First-principles data

- CH$_2$CCH* dissociation to CHCCH* + H* at the (321) surface of molybdenum: rev-vdW-DF2 (remark: this method missed its lab check) activation barrier from the adsorbed reactant 0.58 eV
- bcc Mo(001) / 4 atomic planes of rock-salt TiN(001) / bcc Mo(001) junction, listed from the bottom up, strained by up to 2.6%, close-packed rows parallel: RPBE (remark: the same calculation in r2SCAN missed its lab check; an idealized interface) work of adhesion (between the TiN and the upper Mo) 4.04 J/m²
- reaction Ru(cod)(CO)3(g) + 22 O3(g) → Ru(s) + 8 CO2(g) + 3 CO(g) + 22 O2(g) + 6 H2O(g), cod: 1,5-cyclooctadiene: ωB97M-V with measured sublimation enthalpies (remark: this method missed its lab check) reaction enthalpy at 298 K -88.27 eV
- hafnium [P6$_3$/mmc, No. 194], N at an interstitial site, under 1 bar each of NH3 and H2, if no compound forms: RPBE on rescaled r²SCAN geometries (remark: the same calculation in r2SCAN missed its lab check on heats of solution; beyond the dilute limit, so only a formal value) log10 of the solubility in N atoms per host atom (100 °C) 40.6, log10 of the solubility in N atoms per host atom (400 °C) 23.1, log10 of the solubility in N atoms per host atom (800 °C) 15.1
- monoclinic gallium oxide, Ge–O complex (Ge$_{Ga}$–O$_{i}$), in its lowest form at each charge: DFT-r2SCAN (remark: the pair may not be bound; its two charges lie on unlike sites or axes; not checked against measurements) transition level above valence band (+2/+1) 0.38 eV, pressure coefficient of the transition level's height above the valence band (+2/+1) -8 meV/GPa, pressure coefficient of the transition level's depth below the conduction band (+2/+1) 53 meV/GPa
- IGZO [P2/m, No. 10], vanadium on the Ga site, with its cations ordered, net spin 1 μB at charge +1 and 2 μB at charge 0: DD-r²SCAN (remark: the carrier changes its orbital on the way; such barriers missed their lab check, and real ones can be far lower) classical capture barrier from the configuration-coordinate curves (electron capture at charge +1) 0.00 eV, Marcus capture barrier (electron capture at charge +1) 0.00 eV, Marcus capture barrier (hole capture at charge 0) 0.41 eV
- gas-phase dissociative electron attachment e⁻ + HfMe(OMe) → HfMe + OCH3⁻: PBE0-D3(BJ)//ωB97X-D3(BJ) (remark: not checked against measurements) thermochemical threshold energy at 0 K 3.60 eV
- pseudomorphic Al0.25Ga0.75N on GaN(0001), Al atom (bonded to 3 N at 1.85 Å; 2.1 Å from the defect's centre; 1.2 Å into the Al0.25Ga0.75N from the interface at the N face (000-1) of GaN) at an N vacancy (charge +1; 0.9 Å into the GaN from the interface at the N face (000-1) of GaN) in a stack: PBEsol ΔSCF on HSE06 geometries (remark: atoms' shifts narrowly missed their lab check; one small model of the interface; the alloy is an ordered stand-in; the frozen core made Al's shifts 12% off in test molecules) core-level Al 2p binding-energy shift (relative to the mean line inside the Al0.25Ga0.75N without the defect) 0.75 eV, initial-state part of the Al 2p shift (relative to the mean line inside the Al0.25Ga0.75N without the defect) 1.07 eV, final-state (screening) part of the Al 2p shift (relative to the mean line inside the Al0.25Ga0.75N without the defect) -0.32 eV
- Pca2_1 ZrO$_2$ (111) slab in vacuum (2 cation layers), polar axis c, with 4 H2O taken up on each face and 1 × (H⁺ taken off on the positive face and H⁺ added on the negative face) per 46 Å² cell: r²SCAN+rVV10 (remark: not checked against measurements) surface energy (mean of both faces, relative to the crystal and free H2O at 0 K) -0.30 J/m², energy relative to the bulk monoclinic (P21/c) phase and free H2O at 0 K -181.0 meV per cation, energy of the crystal that it was cut from relative to the bulk monoclinic (P21/c) phase 34.8 meV per cation, energy change from the bare film (per cell, taking up H2O, negative if favorable) -10.022 eV
- HF$_2$⁻ attack on a SiH$_2$F-GeH$_3$ cluster representing SiGe with Si–Ge bond rupture in aqueous medium, 3 further explicit waters, etchant at 1 mol/L, associative path: r²SCAN-D4/SMD//B3LYP-D4 (remark: this method missed its lab check) Gibbs energy of the reactant complex relative to the separated reactants (25 °C) 24.1 kJ/mol, Gibbs energy of the first intermediate relative to the separated reactants (adduct, 25 °C) 9.4 kJ/mol, Gibbs energy of the second transition state relative to the separated reactants (Si-Ge breaks, 25 °C) 45.3 kJ/mol, Gibbs energy of the second intermediate relative to the separated reactants (with the bond broken and a new group on the center, 25 °C) 37.2 kJ/mol, Gibbs energy of the third transition state relative to the separated reactants (Si-F forms and H transfer, 25 °C) 36.8 kJ/mol, Gibbs energy of the third intermediate relative to the separated reactants (with the bond broken and a new group on the center, 25 °C) 15.6 kJ/mol
- layered hexagonal (held flat) ZnO with Li on 25% of the cation sites and Sc on 25% of the cation sites, stress-free, one quasi-random Zn24Li12Sc12O48 cell: DFT (LDA) (remark: not checked against measurements) lattice constant a 3.444 Å, lattice constant c 4.304 Å
- non-crystalline Ga-Zn oxide of metal composition Ga:Zn = 2:1, Zn atom (neighbours O at 1.82 and 1.97 Å; nearest metal Ga at 2.58 Å; 1.52 Å from the defect) with the most spin in its sphere at an O vacancy (charge +1; the missing O was bonded to 1 Ga and 2 Zn; nearest metals Zn at 1.5 Å, Ga at 2.0 Å, Zn at 2.8 Å, Ga at 3.0 Å and Zn at 3.1 Å): DFT-r2SCAN (remark: a learned potential made the glass; this form is never the stable one in HSE06) net s spin on the atom (in its PAW sphere) 0.083 electrons, net p spin on the atom (in its PAW sphere) 0.070 electrons, net d spin on the atom (in its PAW sphere) 0.017 electrons
- complex of an O vacancy with extra H and F near the SiO$_2$/InGaZnO$_4$ interface (both amorphous, model 2), 6.6 Å into the amorphous InGaZnO4 from interface 1: DFT-r2SCAN (remark: one site in one model; a nearby site is lower; a lower state of another sort isn't counted; a lower structure may be missing; not checked against measurements) binding energy (positive if bound) relative to a free H atom and a free F atom (charge +2 before and after) 8.85 eV, binding energy (positive if bound) relative to a free H atom and a free F atom (Fermi level at the VBM of amorphous InGaZnO4) 8.85 eV, binding energy (positive if bound) relative to a free H atom and a free F atom (Fermi level at mid-gap of amorphous InGaZnO4) 8.85 eV
- Au4 cluster adsorbed on the clean ($\bar{1}$11) surface of monoclinic HfO$_2$, unreacted with the surface: rev-vdW-DF2 (remark: the same calculation in r2SCAN+rVV10 missed its lab check; the flat form isn't level) energy of the heaped or upright form less the flat-lying form 0.00 eV
- gas-phase dissociation MeNHNH2 → NH2NHCH2 + H, parent molecule: methylhydrazine: ωB97M-V//ωB97X-D3(BJ) (remark: not checked against measurements) bond dissociation energy at 0 K 3.89 eV
- gas-phase ligand exchange between MoF$_6$ and Al(CH$_3$)$_2$Cl to form MoClF$_5$ and Al(CH$_3$)$_2$F: PBE0-D3(BJ)//ωB97X-D3(BJ) (remark: not checked against measurements) reaction enthalpy at 298 K 5.3 kJ/mol